First-principles data

[r2SCAN+rVV10] Al(NO3)3·6H2O (C2/c): nitrogen 2p occupation number per atom = 1.8, N 2p-band center vs. VBM (occupied states) = -7.47 eV, hydrogen 1s occupation number per atom = 0.4, H 1s-band center vs. VBM (occupied states) = -7.48 eV, aluminum 3p occupation number per atom = 0.7, Al 3p-band center vs. VBM (occupied states) = -5.47 eV
[DFT (r2SCAN)] La2Rh3CuAl4 (P-4m2): copper 3d occupation number per atom = 9.7, EF-referenced center of mass of the occupied Cu 3d partial DOS = -3.54 eV, aluminum 3p occupation number per atom = 2.0, EF-referenced center of mass of the occupied Al 3p partial DOS = -2.90 eV